Computed values

[HISS] MnSe2O5 (C2/c), (001) surface, 7.6 Å film: VBM depth below vacuum = 6.94 eV
[rSCAN] RuAsTe (001) surface (P21/c), t_film = 5.9 Å (remark: doubtful): electron work function = 4.97 eV
[TM] Al4MgO7 (C2/c), neutral Mg vacancy, 48 atoms per supercell, pure elements as reference (remark: doubtful: it includes the strain energy of another functional's geometry): formation enthalpy = 9.92 eV
[DFT-PBEsol] TaZrSi (P4/nmm) (remark: doubtful): mean density of states in a window of roughly ±0.2 eV centred on E_F = 0.398 states/eV per atom
[r²SCAN+D3(BJ)] SiO2 (P21/c), Ga substituting for Si (site 3 of 4), 1 in 16: calculated largest energy gap near the Fermi level = 5.725 eV, calculated HOMO-LUMO gap = 0.323 eV [measured: undoped SiO2 (phase not stated): band gap 8.8 eV (approximate value)]
[vdW-DF] ZnCuBa2 (11-20) surface (R3m), t_film = 8.9 Å: calculated band gap = 0.00 eV
[DFT-HSE06] Ti5In2Bi (I4/mmm) (remark: doubtful: it includes the strain energy of another functional's geometry): formation enthalpy = -0.20 eV per atom
[PBE0] SnCa12Si3O4 (Im-3m) (remark: doubtful: it includes the strain energy of another functional's geometry): mixing enthalpy with respect to Pm-3m Ca3SnO and Pm-3m Ca3SiO = 2.915 meV/atom
[LAK] SiGe (010) surface (P21/m), 5.9 Å thick hydrogen-passivated film: CBM depth below vacuum = 2.86 eV
[DFT-HSE06] AlInMg (100) surface (P4/nmm), t_film = 7.7 Å: calculated band gap = 0.00 eV
[rev-vdW-DF2] RhNaS2 (10-10) surface (P-3m1), t_film = 9.3 Å: VBM depth below vacuum = 4.86 eV
[OFR2] InLa2CaO (P2/m): mean density of states in a window of roughly ±0.4 eV centred on E_F = 0.541 states/eV per atom
[r²SCAN+rVV10] SnZn2Si2O8 (C2/m), neutral H at an interstitial site, 26 atoms per supercell, pure elements as reference: formation enthalpy = 1.18 eV
[DFT-r2SCAN] Ca2ScO3, (001) film, about 10 Å thick ({110} on the underlying cubic axes), with Sr for the outermost Ca: mean density of states in a window of roughly ±0.2 eV centred on E_F = 0.230 states/eV per atom
[DFT-r2SCAN] IrMgP (100) surface (Pnma), t_film = 12.7 Å: E_surf = 1.34 J m⁻²
[DFT-r2SCAN] ZnAg4La (F-43m), substitutional Li impurity at the Ag site, 1 in every 16 substituted: a-axis length = 7.865 angstrom, average bond length at the dopant site (6 nearest neighbors) = 2.668 angstrom, volume change per atom = -0.762 %